Simulation summary

Formula & Symmetry & System & Method & Remark & Result \\
\hline
InRhIrTi & I-4m2 & +0.5% isotropic strain within the (001) plane & PET-OMAD-S (machine-learned potential) & - & energy relative to the unstrained cell 0.512 meV/atom; mean in-plane stress, positive in tension 1.056 GPa \\
Ba2HfS2Se2 & I4/mmm & +2.4% biaxial strain in the (001) plane & GGA-PBEsol & - & energy relative to the unstrained cell 13.37 meV/atom; mean in-plane stress, positive in tension 3.073 GPa \\
GaHg2CuSe4 & I-4 & +2.25% shear deformation between [110] and [001] & LDA & - & energy relative to the unstrained cell 1.148 meV/atom; shear stress 0.684 GPa \\
NaH2N & P-421m & -1% biaxial strain in the (001) plane & r2SCAN+D3(BJ) & - & energy relative to the unstrained cell 0.375 meV/atom; mean in-plane stress, positive in tension -0.648 GPa \\
stannite SnHgCu2Se4 & - & +3% shear deformation between [001] and [110] & r²SCAN & - & energy relative to the unstrained cell 2.041 meV/atom; shear stress 0.895 GPa \\
Mg2PN3 & Cmc21 & +2% biaxial strain in the (100) plane, other dimensions held & PET-MAD-S 1.6 (machine-learned potential) & - & energy relative to the unstrained cell 9.087 meV/atom; mean in-plane stress, positive in tension 6.530 GPa \\
chalcopyrite CuGaSe2 & I-42d & +0.75% biaxial strain in the (110) plane & r2SCAN+D3(BJ) & - & energy relative to the unstrained cell 1.021 meV/atom; mean in-plane stress, positive in tension 1.011 GPa \\
CuAg2AsTe4 & I-4 & -1% isotropic strain within the (110) plane & PET-OMAD-S (machine-learned potential) & - & energy relative to the unstrained cell 1.336 meV/atom; mean in-plane stress, positive in tension -0.735 GPa \\
hexagonal delafossite CuScO2 & - & +2% [0001] uniaxial strain, lateral dimensions fixed & GGA-PBEsol & doubtful: two programs disagree under PBEsol & energy relative to the unstrained cell 5.942 meV/atom \\
ZrHf2SSe5 & P3m1 & -1% uniaxial strain along [11-20] & rVV10 & - & energy relative to the unstrained cell 0.861 meV/atom; uniaxial stress, positive in tension -1.095 GPa \\
Lu2Ba2O5 & P4/mmm & -1.5% isotropic strain within the (001) plane & r²SCAN & - & energy relative to the unstrained cell 5.959 meV/atom; mean in-plane stress, positive in tension -3.728 GPa \\
SnZnCu2S3Se & P1 & under uniaxial strain of +1% in the [010] direction & GGA-PBEsol & - & energy relative to the unstrained cell 0.316 meV/atom; uniaxial stress, positive in tension 0.506 GPa \\